When a single Mo adatom on Al(110) is calculated with r2SCAN+rVV10 (remark: this method missed its lab check on metal adatoms; one such structure, met by chance), the adsorption energy relative to the gas-phase atom after incorporation into or restructuring of the surface is -5.587 eV.

When a single Cu adatom at an Sb-substituted A-type step of Cu(111), with every second edge atom replaced by Sb is calculated with r2SCAN+rVV10 (remark: this method missed its lab check on metal adatoms; the added element's arrangement is assumed; one such structure, met by chance), the adsorption energy relative to the gas-phase atom after incorporation into or restructuring of the surface is -3.942 eV.

When a lone Ir adatom on Mo(110) with 0.5 ML of O preadsorbed at threefold hollows in a (2×1) pattern is calculated with r2SCAN+rVV10 (remark: this method missed its lab check on metal adatoms; one such structure, met by chance), the adsorption energy relative to the gas-phase atom after incorporation into or restructuring of the surface is -6.236 eV.

When a single tungsten adatom on Ta(110) whose surface layer is a quarter Co is calculated with PBEsol (remark: the same calculation in r2SCAN+rVV10 missed its lab check on metal adatoms; the added element's arrangement is assumed; one such structure, met by chance), the adsorption energy relative to the gas-phase atom after incorporation into or restructuring of the surface is -8.497 eV.

When a single Ni adatom on Si(100)-(2×1), with one Cl on each dimer atom is calculated with r2SCAN+rVV10 (remark: this method missed its lab check on metal adatoms; one such structure, met by chance), the adsorption energy relative to the gas-phase atom after incorporation into or restructuring of the surface is -4.201 eV.

We ran r2SCAN+rVV10 on a single Ir adatom at an A step (with a square microfacet), with Sn in every second site of its edge, of Ir(111) (remark: this method missed its lab check on metal adatoms; the added element's arrangement is assumed; one such structure, met by chance) and found that its adsorption energy relative to the gas-phase atom after incorporation into or restructuring of the surface is -8.023 eV.

We ran PBEsol on a single Ru adatom on Cl-covered Rh(111) (θ_Cl = 0.25 ML) (remark: the same calculation in r2SCAN+rVV10 missed its lab check on metal adatoms; functionals disagree on its spin; the added element's arrangement is assumed; one such structure, met by chance) and found that its adsorption energy relative to the gas-phase atom after incorporation into or restructuring of the surface is -5.756 eV.

When an isolated Ru adatom at the A-type step (square microfacet) of Ru(0001), with every third edge site occupied by Ti is calculated with PBEsol (remark: the same calculation in r2SCAN+rVV10 missed its lab check on metal adatoms; the added element's arrangement is assumed; one such structure, met by chance), the adsorption energy relative to the gas-phase atom after incorporation into or restructuring of the surface is -7.721 eV.

When an isolated Ti adatom on single-layer MoS2 is calculated with r2SCAN+rVV10 (remark: this method missed its lab check on metal adatoms; functionals disagree on its spin; one such structure, met by chance), the adsorption energy relative to the gas-phase atom after incorporation into or restructuring of the surface is -3.065 eV.

When one Co atom adsorbed on bare β-Mo2N-type tetragonal W2N(001) is calculated with rev-vdW-DF2 (remark: the same calculation in r2SCAN+rVV10 missed its lab check on metal adatoms; the surface is metastable, as it has a lower form; one such structure, met by chance), the adsorption energy relative to the gas-phase atom after incorporation into or restructuring of the surface is -5.181 eV.